Computed values

Calculations on substitutional niobium on the tungsten sublattice of an unsupported 2H-WS2 monolayer at 2% tensile biaxial strain with rev-vdW-DF2 (remark: a lower bound, as the guest's own compounds aren't counted; not checked against measurements) yield a defect formation energy in the neutral charge state, W-rich limit, bulk bcc Nb as the Nb reservoir of -0.77 eV and a defect formation energy in the neutral charge state, S-rich limit, bulk bcc Nb as the Nb reservoir of -3.23 eV.
Calculations on a single Bi atom adsorbed on a suspended 2H-MoS2 monolayer with HSE06 (remark: lacks dispersion, which matters here; not checked against measurements) yield a ΔHf (neutral, Δμ_Bi = 0, bulk Bi reference) of 2.24 eV.